Simulation summary

LaRhPdSbAs [P4/nmm, #129] by hybrid DFT (HSE06) => calculated energy gap 0.00 eV
MnAl2 [Fddd, #70], (010)-oriented surface, 5.9 Å film by hybrid DFT (HSE06) => calculated energy gap 0.00 eV